Computed values

compound; case; theory; remark; ΔG‡(25 °C, largest rise from reactants or any earlier minimum) [kJ/mol]; log10 of the Eyring rate constant per bond (s⁻¹) at 25 °C and 1 M etchant
Ge–H bond scission by NH2O⁻(aq) in the SiGe model cluster Ge(SiH3)3–H; 3 additional explicit H₂O, etchant at 1 mol L⁻¹, associative reaction path; r2SCAN-D4/SMD//B3LYP-D4; "this method missed its lab check; ωB97M-V's barriers for Ge and SiGe are far above those from measured etch rates"; 115.8; -7.5